Calculations on an O dangling bond (backed by three Hf) with added H near the interface of amorphous HfO2 on monolayer MoS2 (2.0 Å deep in a-HfO2, measured from interface 1) with r2SCAN+rVV10 (remark: one site in one model; shallow levels aren't counted; a lower structure may be missing) yield a stable charge state across the band gap of monolayer MoS2 of 0.00 e.